An N atom (in a molecule with no bond to the surface; bonded to 2 C and Hf; one of 4 alike) of intact adsorbed Hf(NEtMe)4 on amorphous SiO2 surface at a coverage of 4.1 Si-CH3 groups per nm² (coverage = 0.69/nm2) was studied in r²SCAN ΔSCF on r²SCAN+rVV10 geometries (remark: not checked against measurements; one small patch, and a learned potential made the glass), where its N 1s core-level shift relative to N bonded to 2 C and one Hf in gas-phase Hf(NEtMe)4 equals -0.62 eV, its initial-state contribution to the N 1s core-level shift relative to N bonded to 2 C and Hf in gas-phase Hf(NEtMe)4 equals -0.12 eV and its final-state component of ΔBE(N 1s) vs. N bound to 2 C and Hf in Hf(NEtMe)4(g) equals -0.50 eV.

Substitutional P on the Si site complexed with interstitial H (P(Si)–H(i)) in sinoite (disilicon dinitride oxide) (charge 0, atom: N with 1 P at 1.69 Å and 2 Si at 1.73 to 1.76 Å, 1.7 Å from the defect) was studied in HSE06 ΔSCF on r²SCAN geometries (remark: such values missed their lab check), where its E_B(N 1s) − E_B(N 1s, perfect crystal) equals 0.28 eV.

Substitutional Si on the Ga site complexed with interstitial N (Si(Ga)–N(i)) in wurtzite gallium nitride (space group P6_3mc) (charge 0, atom: N with 1 N at 1.44 Å, 1 Si at 1.66 Å and 1 Ga at 1.86 Å, part of the defect) was studied in HSE06 ΔSCF on r²SCAN geometries (remark: such values missed their lab check), where its E_B(N 1s) − E_B(N 1s, perfect crystal) equals -0.30 eV.

Within HSE06 ΔSCF on r²SCAN geometries, P on Si's site in beta-Si3N4 (space group P63/m) (charge -1, atom: N with 2 Si at 1.62 Å, 1.8 Å from the defect) (remark: such values missed their lab check) is found to have a N 1s binding energy shift with respect to the corresponding site in the pristine bulk of -3.12 eV and a N 1s binding energy minus its site-averaged value in the defect-free lattice of -3.42 eV.

An N atom (bonded to 6 Ti at 2.01 to 2.13 Å; 3.0 Å from the defect's centre; 4.2 Å into the electrode from the electrode's outer plane) at an N vacancy (4.2 Å into the electrode from the electrode's outer plane) in a stack of TiN(001)/a-SiO2/TiN(001) stack with 1.7 extra O atoms per nm² was studied in LAK ΔSCF on r²SCAN geometries (remark: atoms' shifts narrowly missed their lab check; one small model of the interface), where its N 1s binding energy shift with respect to the same atom without the defect equals 0.10 eV.

Substitutional Sc on the Al site (Sc(Al)) in wurtzite aluminum nitride (charge 0, atom: N with 3 Al at 1.86 to 1.88 Å and 1 Sc at 2.04 Å, 2.0 Å from the defect) was studied in r²SCAN ΔSCF (remark: such values missed their lab check), where its E_B(N 1s) − E_B(N 1s, perfect crystal) equals -0.39 eV, its N 1s initial-state CLS vs. defect-free bulk equals -0.26 eV and its ΔE_B(N 1s) due to final-state effects (vs. the pristine host) equals -0.13 eV.

An N atom (in H3N2; bonded to H and N, and to 2 Ir of the surface) of the adsorbed product of the step N2H4 → NHNH2* + H* (N2H4 dissociates at a bond to H) on pristine Ir(111) (coverage = 0.98/nm2) was studied in r²SCAN ΔSCF on r²SCAN+rVV10 geometries (remark: not checked against measurements; the product may have lower forms), where its binding-energy shift ΔE_B of the N 1s level from that of N bound to 2 H and one N in gaseous N2H4 after addition of the adsorbate-free surface's work function φ equals -0.75 eV, its initial-state component of the N 1s binding-energy shift with respect to N bonded to 2 H and another N in the free N2H4 molecule (vacuum-referenced by adding the adsorbate-free surface's work function) equals 3.69 eV and its N 1s binding-energy shift due to final-state screening (relative to N with bonds to 2 H and N in N2H4 vapour, after adding the adsorbate-free surface's work function) equals -4.44 eV.

An N atom (in C6H18N3Sn; bonded to 2 C and Sn, and to Si of the surface; one of 2 alike) of reacted Sn(NMe2)4 (split into C6H18N3Sn (on Si) and C2H6N (on Si)) on pristine p(2×2)-reconstructed Si(100) with buckled dimers (coverage = 0.85/nm2) was studied in r²SCAN ΔSCF on r²SCAN+rVV10 geometries (remark: not checked against measurements; other products may be lower), where its N 1s core-electron binding energy shift (ΔCEBE) relative to N attached to 2 C and one Sn in gaseous Sn(N(CH3)2)4 equals 0.96 eV, its ΔBE_initial(N 1s) vs. N bonded to 2 C and Sn in Sn(NMe2)4(g) equals 2.75 eV and its final-state (screening) part of the N 1s shift (relative to N bonded to 2 C and Sn in gaseous Sn(NMe2)4) equals -1.79 eV.

Substitutional F on the O site complexed with substitutional N on the O site (F(O)–N(O)) in ordered Hf0.5Zr0.5O2 (space group Pc) (polar orthorhombic phase, Hf and Zr in alternate (001) planes, charge -2, on the O site with 2 Zr at 2.04 to 2.16 Å and 1 Hf at 2.13 Å and the O site with 2 Hf at 2.12 to 2.24 Å and 2 Zr at 2.15 to 2.26 Å, atom: N with 2 Zr at 2.12 to 2.13 Å, 2 Hf at 2.12 to 2.16 Å and 3 O at 2.59 to 2.69 Å, part of the defect) was studied in PBEsol ΔSCF on r²SCAN geometries (remark: such values missed their lab check), where its N 1s core-level shift with respect to N_O in the -1 charge state equals -0.02 eV.

An N atom (bonded to 2 C and Ta, and to Ru of the surface; one of 3 alike) of intact adsorbed Ta(NMe2)5 on pristine Ru(0001) (coverage = 0.99/nm2) was studied in RPBE ΔSCF on r²SCAN+rVV10 geometries (remark: not checked against measurements; at best metastable, as a reacted form is lower), where its core-level N 1s binding-energy shift (relative to N bonded to 2 C and Ta in gaseous Ta(NMe2)5, 1.45, 1.45 and 2.04 Å from its heavy neighbours, after adding the adsorbate-free surface's work function) equals 0.48 eV.

Within r²SCAN ΔSCF on HSE06 geometries, an N atom (bonded to 3 Si at 1.74 to 1.76 Å; 5.9 Å from the defect's centre; 0.8 Å into the amorphous Si3N4 from the interface) at a Si vacancy with added 2 H (charge -1; spin moment 1 μB; 4.3 Å into the Si from the interface) in a stack of Si3N4/Si(001) stack (remark: atoms' shifts narrowly missed their lab check; one small model of the interface; the mean of any spin-split line) is found to have a nitrogen 1s binding energy minus its average over the interior of the amorphous Si3N4 lacking the defect of -0.51 eV.

Within PBEsol ΔSCF on r²SCAN+rVV10 geometries, an N atom (bonded to 2 H and C, and to Ti of the surface) of intact adsorbed aniline on bare TiN(100) (coverage 0.86 per nm²) (remark: not checked against measurements) is found to have a core-level N 1s binding-energy shift (relative to N bonded to 2 H and C in gaseous aniline, after adding the adsorbate-free surface's work function) of -1.28 eV.